We ran ωB97M-V/SMD//B3LYP-D4 on the aqueous Cd(OH)(H2O)2-TeH + HCl reaction (Cd–Te cleavage, CdTe cluster model) (1 M pre-complexed etchant, +3 explicit H2O, new metal-ligand bond forms first) (remark: this method missed its lab check; a structure keeps a stray imaginary mode; includes the metal's uptake of water; the metal may hold too few waters) and found that its Gibbs energy of the reactant complex relative to the separated reactants (25 °C) is -75.0 kJ/mol, its Gibbs energy of the first transition state relative to the separated reactants (Cd-Cl forms, 25 °C) is -68.3 kJ/mol, its Gibbs energy of the intermediate relative to the separated reactants (with the bond whole and a new group other than water on the metal, 25 °C) is -90.4 kJ/mol, its Gibbs energy of the second transition state relative to the separated reactants (Cd-Te breaks, 25 °C) is -33.4 kJ/mol and its Gibbs energy of the product complex relative to the separated reactants (25 °C) is -49.2 kJ/mol.
When Si–C bond breaking by OH⁻ ions in aqueous solution for Si(OH)3–CH2F, a cluster model of an unexposed or plasma-treated low-k dielectric film (microsolvated by 3 extra waters, 1 mol/L etchant, associative route) is calculated with ωB97M-V/C-PCM//B3LYP-D4 (remark: this method missed its lab check), the Gibbs energy of the reactant complex relative to the separated reactants (25 °C) is -18.1 kJ/mol, the Gibbs energy of the first transition state relative to the separated reactants (Si-O forms, 25 °C) is 27.2 kJ/mol, the Gibbs energy of the intermediate relative to the separated reactants (adduct, 25 °C) is 1.1 kJ/mol, the Gibbs energy of the second transition state relative to the separated reactants (Si-C breaks and H transfer, 25 °C) is 76.0 kJ/mol and the Gibbs energy of the product complex relative to the separated reactants (25 °C) is -116.1 kJ/mol.
We ran r2SCAN-D4/SMD//B3LYP-D4 on the oxidation of the Si-Si bond in the SiH3-SiH3 cluster (a model for silicon) by the HO2⁻ anion in aqueous medium (non-concerted oxidation, 1 mol dm⁻³ etchant, no further explicit water molecules) (remark: this method missed its lab check; with so few waters the separated reactants lie too high, so the etchant seems too reactive) and found that its Gibbs energy of the reactant complex relative to the separated reactants (25 °C) is 21.8 kJ/mol, its Gibbs energy of the first transition state relative to the separated reactants (Si-O forms, 25 °C) is 28.4 kJ/mol, its Gibbs energy of the first intermediate relative to the separated reactants (with the bond whole, 25 °C) is -18.4 kJ/mol, its Gibbs energy of the second transition state relative to the separated reactants (Si-O forms and Si-O breaks, 25 °C) is 15.9 kJ/mol, its Gibbs energy of the second intermediate relative to the separated reactants (adduct, 25 °C) is -18.9 kJ/mol and its Gibbs energy of the third transition state relative to the separated reactants (Si-O forms, Si-Si breaks and O-O breaks, 25 °C) is -20.9 kJ/mol.
When the wet-etch step in which aqueous F⁻ together with NH4⁺ breaks the Si-O bond of Si(OSiH3)(OH)2-OH (cluster model for SiO2) (with 3 extra water molecules treated explicitly, 1 mol L⁻¹ preassembled etchant, via an associative pathway) is calculated with LC-ωPBE-D3(BJ)/SMD//B3LYP-D4 (remark: this method missed its lab check), the Gibbs energy of the reactant complex relative to the separated reactants (25 °C) is 12.6 kJ/mol, the Gibbs energy of the first transition state relative to the separated reactants (Si-F forms, 25 °C) is 45.8 kJ/mol, the Gibbs energy of the first intermediate relative to the separated reactants (adduct, 25 °C) is 25.3 kJ/mol, the Gibbs energy of the second transition state relative to the separated reactants (2 H transfers, 25 °C) is 51.9 kJ/mol, the Gibbs energy of the second intermediate relative to the separated reactants (adduct, 25 °C) is 53.8 kJ/mol and the Gibbs energy of the third transition state relative to the separated reactants (Si-O breaks and H transfer, 25 °C) is 62.0 kJ/mol.
When the aqueous cleavage of the Si-N bond of SiF3-NHCH3 (a cluster model of SiCN) by water (helped by H3PO4) (3 further explicit waters, etchant at 1 mol/L, associative path) is calculated with LC-ωPBE-D3(BJ)/SMD//B3LYP-D4 (remark: this method missed its lab check), the Gibbs energy of the reactant complex relative to the separated reactants (25 °C) is 30.0 kJ/mol, the Gibbs energy of the first intermediate relative to the separated reactants (adduct, 25 °C) is 2.8 kJ/mol, the Gibbs energy of the second transition state relative to the separated reactants (2 H transfers, 25 °C) is 15.5 kJ/mol, the Gibbs energy of the second intermediate relative to the separated reactants (adduct, 25 °C) is -52.2 kJ/mol, the Gibbs energy of the third transition state relative to the separated reactants (Si-O forms, 25 °C) is -29.9 kJ/mol and the Gibbs energy of the third intermediate relative to the separated reactants (adduct, 25 °C) is -68.6 kJ/mol.
When the aqueous cleavage of the Si-O bond of Si(OH)3-OH by acid hydrolysis with H3O⁺ (2 further explicit waters, etchant at 1 mol/L, associative path) is calculated with PBE0-D3(BJ)/SMD//B3LYP-D4 (remark: this method missed its lab check; probably too high, as the hydronium must stay beside the bond), the Gibbs energy of the reactant complex relative to the separated reactants (25 °C) is 24.0 kJ/mol, the Gibbs energy of the first transition state relative to the separated reactants (Si-O forms, 25 °C) is 57.7 kJ/mol, the Gibbs energy of the intermediate relative to the separated reactants (adduct, 25 °C) is 54.7 kJ/mol, the Gibbs energy of the second transition state relative to the separated reactants (Si-O breaks and H transfer, 25 °C) is 57.8 kJ/mol and the Gibbs energy of the product complex relative to the separated reactants (25 °C) is 24.0 kJ/mol.
We ran LC-ωPBE-D3(BJ)/SMD//B3LYP-D4 on the aqueous cleavage of the Si-Si bond of Si(OH)3-SiH2CH3 (a cluster model of carbon-doped silicon) by water (associative route in pure H₂O, 3 explicit waters in addition to the reactants) (remark: this method missed its lab check) and found that its Gibbs energy of the reactant complex relative to the separated reactants (25 °C) is 14.6 kJ/mol, its Gibbs energy of the first transition state relative to the separated reactants (Si-O forms and 3 H transfers, 25 °C) is 109.6 kJ/mol, its Gibbs energy of the intermediate relative to the separated reactants (adduct, 25 °C) is 54.9 kJ/mol, its Gibbs energy of the second transition state relative to the separated reactants (Si-Si breaks and 4 H transfers, 25 °C) is 139.6 kJ/mol and its Gibbs energy of the product complex relative to the separated reactants (25 °C) is -92.2 kJ/mol.
We ran ωB97M-V/C-PCM//B3LYP-D4 on the oxidation of the Si–Si bond in the silicon cluster model SiF3–SiH2SiH3 by aqueous peracetic acid (stepwise oxidation mechanism, 3 additional explicit waters, etchant concentration 1 mol/L) (remark: this method missed its lab check) and found that its Gibbs energy of the reactant complex relative to the separated reactants (25 °C) is 29.2 kJ/mol, its Gibbs energy of the first transition state relative to the separated reactants (Si-O forms and H transfer, 25 °C) is 38.2 kJ/mol, its Gibbs energy of the intermediate relative to the separated reactants (adduct, 25 °C) is 42.3 kJ/mol, its Gibbs energy of the second transition state relative to the separated reactants (2 Si-O bonds form, Si-Si breaks and O-O breaks, 25 °C) is 62.7 kJ/mol and its Gibbs energy of the product complex relative to the separated reactants (25 °C) is -506.6 kJ/mol.
When Si-Si bond oxidation in an aqueous medium with HO2⁻ as the oxidant (silicon represented by a Si(SiH3)(OH)2-SiH3 cluster) (non-concerted oxidation, 1 mol dm⁻³ etchant, no further explicit water molecules) is calculated with DLPNO-CCSD(T)/CBS//B3LYP-D4 plus ωB97M-V/SMD solvation (remark: this method missed its lab check; with so few waters the separated reactants lie too high, so the etchant seems too reactive), the Gibbs energy of the reactant complex relative to the separated reactants (25 °C) is -28.3 kJ/mol, the Gibbs energy of the first transition state relative to the separated reactants (Si-O forms and H transfer, 25 °C) is 2.0 kJ/mol, the Gibbs energy of the intermediate relative to the separated reactants (adduct, 25 °C) is -32.2 kJ/mol, the Gibbs energy of the second transition state relative to the separated reactants (Si-O forms, Si-Si breaks and O-O breaks, 25 °C) is -27.7 kJ/mol and the Gibbs energy of the product complex relative to the separated reactants (25 °C) is -588.7 kJ/mol.
When the Sn-N bond-breaking reaction in wet etching of an oxidized tin nitride surface (modeled as the cluster Sn(OH)3-NHSn(OH)3) by aqueous OH⁻ (with 3 extra water molecules treated explicitly, 1 mol L⁻¹ etchant, via hydrolysis) is calculated with r2SCAN-D4/SMD//B3LYP-D4 (remark: this method missed its lab check; includes the metal's uptake of water; the metal may hold too few waters; forms with a further bridge, which can be much lower, were left out), the Gibbs energy of the reactant complex relative to the separated reactants (25 °C) is -171.1 kJ/mol, the Gibbs energy of the transition state relative to the separated reactants (Sn-N breaks, 25 °C) is -106.3 kJ/mol and the Gibbs energy of the product complex relative to the separated reactants (25 °C) is -171.2 kJ/mol.
When the aqueous cleavage of the Ge-Ge bond of GeH2(GeH3)-GeH3 (a cluster model of germanium) by OH⁻ (no further explicit waters, etchant at 1 mol/L, associative path) is calculated with ωB97M-V/SMD//B3LYP-D4 (remark: this method missed its lab check; with so few waters the separated reactants lie too high, so the etchant seems too reactive), the Gibbs energy of the reactant complex relative to the separated reactants (25 °C) is 18.3 kJ/mol, the Gibbs energy of the first transition state relative to the separated reactants (Ge-O forms, 25 °C) is 43.8 kJ/mol, the Gibbs energy of the first intermediate relative to the separated reactants (adduct, 25 °C) is 37.8 kJ/mol, the Gibbs energy of the second transition state relative to the separated reactants (Ge-Ge breaks, 25 °C) is 70.1 kJ/mol, the Gibbs energy of the second intermediate relative to the separated reactants (with the bond broken and a new group on the center, 25 °C) is 25.8 kJ/mol and the Gibbs energy of the third transition state relative to the separated reactants (H transfer, 25 °C) is 72.3 kJ/mol.
We ran ωB97M-V/SMD//B3LYP-D4 on the Si–C cleavage reaction Si(OH)2F–CH3 + OH⁻ + N(CH3)4⁺ in water (cluster model of low-κ OSG) (with 3 extra water molecules treated explicitly, 1 mol L⁻¹ preassembled etchant, via an associative pathway) (remark: this method missed its lab check) and found that its Gibbs energy of the reactant complex relative to the separated reactants (25 °C) is -23.6 kJ/mol, its Gibbs energy of the first transition state relative to the separated reactants (Si-O forms, 25 °C) is 31.3 kJ/mol, its Gibbs energy of the intermediate relative to the separated reactants (adduct, 25 °C) is -0.4 kJ/mol, its Gibbs energy of the second transition state relative to the separated reactants (Si-C breaks and H transfer, 25 °C) is 106.3 kJ/mol and its Gibbs energy of the product complex relative to the separated reactants (25 °C) is -110.4 kJ/mol.
When Si–Ge bond cleavage in SiH2(OH)-GeH3 (a cluster model of SiGe) by HF together with H3O⁺ in aqueous solution (with 3 extra water molecules treated explicitly, 1 mol L⁻¹ preassembled etchant, via an associative pathway) is calculated with PBE0-D3(BJ)/SMD//B3LYP-D4 (remark: this method missed its lab check), the Gibbs energy of the reactant complex relative to the separated reactants (25 °C) is 23.6 kJ/mol, the Gibbs energy of the first transition state relative to the separated reactants (Si-F forms and H transfer, 25 °C) is 70.8 kJ/mol, the Gibbs energy of the intermediate relative to the separated reactants (adduct, 25 °C) is 68.8 kJ/mol, the Gibbs energy of the second transition state relative to the separated reactants (Si-Ge breaks and 2 H transfers, 25 °C) is 89.6 kJ/mol and the Gibbs energy of the product complex relative to the separated reactants (25 °C) is -71.1 kJ/mol.
We ran ωB97M-V/SMD//B3LYP-D4 on HF2⁻ attack on the phosphosilicate glass (PSG) model cluster SiF3-OPO(OH)2 in water with rupture of the Si–O bond (microsolvated by 3 extra waters, 1 mol/L etchant, associative route) (remark: this method missed its lab check) and found that its Gibbs energy of the reactant complex relative to the separated reactants (25 °C) is -22.2 kJ/mol.
When aqueous-phase oxidation of the Si-Si bond of SiH3-SiH3 (Si cluster model) by Cl2 (single-step oxidation in 1 M etchant, 3 extra water molecules treated explicitly) is calculated with DLPNO-CCSD(T)/CBS//B3LYP-D4 plus ωB97M-V/SMD solvation (remark: this method missed its lab check), the Gibbs energy of the reactant complex relative to the separated reactants (25 °C) is 30.4 kJ/mol, the Gibbs energy of the transition state relative to the separated reactants (Si-O forms, Si-Cl forms, Si-Si breaks, Cl-Cl breaks and 2 H transfers, 25 °C) is 101.4 kJ/mol and the Gibbs energy of the product complex relative to the separated reactants (25 °C) is -349.6 kJ/mol.
When Si(GeH3)2(OH)–GeH3 + H3O⁺(aq) (Si–Ge acid hydrolysis, SiGe cluster model) (explicit solvation by 3 extra waters, 1 molar etchant, direct channel, not via an adduct) is calculated with r2SCAN-D4/SMD//B3LYP-D4 (remark: this method missed its lab check; probably too high, as the hydronium must stay beside the bond), the Gibbs energy of the reactant complex relative to the separated reactants (25 °C) is 27.4 kJ/mol, the Gibbs energy of the first transition state relative to the separated reactants (Si-O forms, Si-Ge breaks and H transfer, 25 °C) is 137.9 kJ/mol, the Gibbs energy of the intermediate relative to the separated reactants (with the bond broken and a new group on the center, 25 °C) is 112.7 kJ/mol, the Gibbs energy of the second transition state relative to the separated reactants (3 H transfers, 25 °C) is 111.3 kJ/mol and the Gibbs energy of the product complex relative to the separated reactants (25 °C) is -33.5 kJ/mol.
When the wet-chemical oxidation by H2O2 of the Si-C bond of Si(OH)F2-CH2SiH3, a molecular cluster representing SiC or SiCO, in water (stepwise oxidation mechanism, 3 additional explicit waters, etchant concentration 1 mol/L) is calculated with r2SCAN-D4/SMD//B3LYP-D4 (remark: this method missed its lab check), the Gibbs energy of the reactant complex relative to the separated reactants (25 °C) is 16.5 kJ/mol, the Gibbs energy of the intermediate relative to the separated reactants (adduct, 25 °C) is 47.0 kJ/mol, the Gibbs energy of the second transition state relative to the separated reactants (C-O forms, Si-C breaks, O-O breaks and H transfer, 25 °C) is 80.2 kJ/mol and the Gibbs energy of the product complex relative to the separated reactants (25 °C) is -301.4 kJ/mol.
We ran LC-ωPBE-D3(BJ)/SMD//B3LYP-D4 on the aqueous cleavage of the Si-O bond of Si(CH2OH)(OH)2-OSiH3 (a cluster model of a low-k film or a silane's monolayer) by HF (3 further explicit waters, etchant at 1 mol/L, associative path) (remark: this method missed its lab check) and found that its Gibbs energy of the reactant complex relative to the separated reactants (25 °C) is 21.2 kJ/mol, its Gibbs energy of the first transition state relative to the separated reactants (Si-F forms, 25 °C) is 54.2 kJ/mol, its Gibbs energy of the first intermediate relative to the separated reactants (adduct, 25 °C) is 42.5 kJ/mol, its Gibbs energy of the second transition state relative to the separated reactants (2 H transfers, 25 °C) is 41.5 kJ/mol, its Gibbs energy of the second intermediate relative to the separated reactants (adduct, 25 °C) is 39.8 kJ/mol and its Gibbs energy of the third transition state relative to the separated reactants (Si-O breaks, 25 °C) is 45.5 kJ/mol.
When the aqueous cleavage of the In-As bond of In(OH)2(H2O)-AsH2 (a cluster model of InAs) by acid hydrolysis with H3O⁺ (6 further explicit waters, etchant at 1 mol/L, hydrolysis) is calculated with r2SCAN-D4/SMD//B3LYP-D4 (remark: this method missed its lab check; includes the metal's uptake of water; the metal may hold too few waters), the Gibbs energy of the reactant complex relative to the separated reactants (25 °C) is -55.8 kJ/mol, the Gibbs energy of the first transition state relative to the separated reactants (3 H transfers, 25 °C) is 24.6 kJ/mol, the Gibbs energy of the intermediate relative to the separated reactants (with the bond whole and no new group other than water on the metal, 25 °C) is -22.7 kJ/mol and the Gibbs energy of the product complex relative to the separated reactants (25 °C) is -18.5 kJ/mol.
When the aqueous cleavage of the Si-O bond of Si(OH)3-OAs(OH)2 (a cluster model of arsenic-doped oxide) by H2PO4⁻ (3 further explicit waters, etchant at 1 mol/L, associative path) is calculated with PBE0-D3(BJ)/SMD//B3LYP-D4 (remark: this method missed its lab check), the Gibbs energy of the reactant complex relative to the separated reactants (25 °C) is -5.6 kJ/mol, the Gibbs energy of the first transition state relative to the separated reactants (Si-O forms, 25 °C) is 43.3 kJ/mol, the Gibbs energy of the intermediate relative to the separated reactants (adduct, 25 °C) is 29.3 kJ/mol, the Gibbs energy of the second transition state relative to the separated reactants (Si-O breaks and H transfer, 25 °C) is 49.4 kJ/mol and the Gibbs energy of the product complex relative to the separated reactants (25 °C) is -7.1 kJ/mol.
When Si(OH)2F–OSi(OH)3 + H3O⁺(aq) (Si–O acid hydrolysis, SiO2 cluster model) (1 further explicit water, etchant at 1 mol/L, associative path) is calculated with LC-ωPBE-D3(BJ)/SMD//B3LYP-D4 (remark: this method missed its lab check; with so few waters the separated reactants lie too high, so the etchant seems too reactive), the Gibbs energy of the reactant complex relative to the separated reactants (25 °C) is 31.5 kJ/mol, the Gibbs energy of the first transition state relative to the separated reactants (Si-O forms, 25 °C) is 65.2 kJ/mol, the Gibbs energy of the first intermediate relative to the separated reactants (adduct, 25 °C) is 63.2 kJ/mol, the Gibbs energy of the second transition state relative to the separated reactants (H transfer, 25 °C) is 90.7 kJ/mol, the Gibbs energy of the second intermediate relative to the separated reactants (adduct, 25 °C) is 89.6 kJ/mol and the Gibbs energy of the third transition state relative to the separated reactants (H transfer, 25 °C) is 90.5 kJ/mol.
When the aqueous cleavage of the Si-H bond of SiH(NH2)2-H (a cluster model of hydrogen-rich nitride or polysilazane) by water (3 further explicit waters, in pure water, associative path) is calculated with ωB97M-V/SMD//B3LYP-D4 (remark: this method missed its lab check), the Gibbs energy of the reactant complex relative to the separated reactants (25 °C) is 16.4 kJ/mol, the Gibbs energy of the first transition state relative to the separated reactants (Si-O forms and H transfer, 25 °C) is 71.2 kJ/mol, the Gibbs energy of the first intermediate relative to the separated reactants (adduct, 25 °C) is 53.8 kJ/mol, the Gibbs energy of the second intermediate relative to the separated reactants (adduct, 25 °C) is -11.6 kJ/mol, the Gibbs energy of the third transition state relative to the separated reactants (2 H transfers, 25 °C) is 22.3 kJ/mol and the Gibbs energy of the third intermediate relative to the separated reactants (adduct, 25 °C) is -28.9 kJ/mol.
We ran ωB97M-V/SMD//B3LYP-D4 on the aqueous cleavage of the Si-Si bond of Si(OH)3-Si(SiH3)3 (a cluster model of silicon) by water (3 further explicit waters, in pure water, associative path) (remark: this method missed its lab check) and found that its Gibbs energy of the reactant complex relative to the separated reactants (25 °C) is 9.0 kJ/mol, its Gibbs energy of the first intermediate relative to the separated reactants (adduct, 25 °C) is 55.2 kJ/mol, its Gibbs energy of the second transition state relative to the separated reactants (Si-Si breaks and H transfer, 25 °C) is 67.3 kJ/mol, its Gibbs energy of the second intermediate relative to the separated reactants (with the bond broken and a new group on the center, 25 °C) is 39.3 kJ/mol, its Gibbs energy of the third transition state relative to the separated reactants (2 H transfers, 25 °C) is 47.1 kJ/mol and its Gibbs energy of the product complex relative to the separated reactants (25 °C) is -81.7 kJ/mol.
When HF-promoted hydrolysis of the Si-O linkage of Si(OH)3-OH in water (microsolvated by 3 extra waters, 1 mol/L etchant, associative route) is calculated with r2SCAN-D4/SMD//B3LYP-D4 (remark: this method missed its lab check), the Gibbs energy of the reactant complex relative to the separated reactants (25 °C) is 12.4 kJ/mol, the Gibbs energy of the first transition state relative to the separated reactants (Si-O forms, 25 °C) is 61.8 kJ/mol, the Gibbs energy of the first intermediate relative to the separated reactants (adduct, 25 °C) is 57.0 kJ/mol, the Gibbs energy of the second intermediate relative to the separated reactants (adduct, 25 °C) is 71.3 kJ/mol, the Gibbs energy of the third intermediate relative to the separated reactants (adduct, 25 °C) is 56.8 kJ/mol and the Gibbs energy of the product complex relative to the separated reactants (25 °C) is 14.1 kJ/mol.